Calculated properties

CoCuPd<sub>6</sub> (space group #225) by DFT (r2SCAN) -> states at the Fermi level per eV per atom of its element (Co 3d) 1.99, states at the Fermi level per eV per atom of its element (Pd 4d) 0.98, states at the Fermi level per eV per atom of its element (Cu 3d) 0.28
CaPd<sub>4</sub>Sn<sub>6</sub> (space group #121) by DFT (r2SCAN) -> energy of formation -0.4 eV/atom
HfMn6Sn6 (space group P6/mmm) by DFT (r2SCAN) -> shear modulus 51.1 GPa, Young's modulus 122 GPa, Poisson ratio 0.19, density 8.34 g/cm³, hydrostatic bulk modulus 65.8 GPa, universal anisotropy index 0.07
Au<sub>8</sub>BaZn<sub>4</sub> (space group #139) by DFT (r2SCAN) -> volume 18 Å³/atom
orthorhombic CKNS by DFT (r2SCAN) -> elastic constant (C11) 35.0 GPa, elastic constant (C12) 20.6 GPa, elastic constant (C13) 8.1 GPa, elastic constant (C22) 39.3 GPa, elastic constant (C23) 9.1 GPa, elastic constant (C33) 26.3 GPa
Ba2CrSe4 (space group Pnma) by r2SCAN+rVV10 -> mean Bader basin volume (Ba) 27.7 Å³, mean Bader basin volume (Cr) 11.4 Å³, mean Bader basin volume (Se) 34.6 Å³
Pt<sub>4</sub>Si (space group #87) by DFT (r2SCAN) -> energy of formation -0.4 eV/atom
ordered Cs<sub>0.5</sub>Li<sub>0.5</sub>Br (space group #129) by r2SCAN+rVV10 -> shear modulus 7.5 GPa, Young's modulus 19.9 GPa, Poisson ratio 0.32, density 3.85 g/cm³, hydrostatic bulk modulus 18.0 GPa, universal anisotropy index 5.2
Cu<sub>3</sub>Sr<sub>3</sub>Zn<sub>2</sub> (space group #63) by DFT (r2SCAN) -> states at the Fermi level 0.56 per eV per atom
Y2Ru2Zn (space group Immm) by DFT (r2SCAN) -> shear modulus 36.6 GPa, Young's modulus 98.8 GPa, Poisson ratio 0.35, density 7.43 g/cm³, hydrostatic bulk modulus 107 GPa, universal anisotropy index 0.34
C<sub>4</sub>H<sub>6</sub>ON<sub>2</sub>S<sub>2</sub> (space group #2) by r2SCAN+rVV10 -> energy above hull 267 meV/atom, cohesive energy 4.34 eV/atom, density 1.61 g/cm³
Ag<sub>5</sub>Ga<sub>2</sub>Zn<sub>5</sub> (space group #12) by DFT (r2SCAN) -> states at the Fermi level 0.24 per eV per atom
Tl5Br2Cl3 (space group C2/m) by r2SCAN+rVV10 -> hole mass (at 13° from c) 0.44 m_e, hole mass (at 13° from the normal to the bc plane) 0.59 m_e, hole mass (along b) 0.60 m_e
Cd<sub>2</sub>InNaTe<sub>4</sub> (space group #121) by hybrid DFT (HSE06) -> computed band gap 1.8 eV
CrFe<sub>2</sub>Pt (space group #123) by r2SCAN + spin-orbit coupling -> magnetic anisotropy constant 10.8 MJ/m³, magnetic anisotropy energy 1.2 meV per magnetic atom, magnetic anisotropy field 63 T, magnetic hardness parameter 8.59, bound on the energy product 37 kJ/m³, spin magnetisation 0.43 T
ZrIrCu (space group Cmcm) by DFT (r2SCAN) (remark: metallic, and in good metals electrons carry most of the heat) -> bulk over shear modulus 2.90, longitudinal sound speed 4.81 km/s, transverse sound speed 2.34 km/s, mean sound speed 2.63 km/s, Debye temperature 308 K, minimum lattice thermal conductivity 0.82 W/(m K)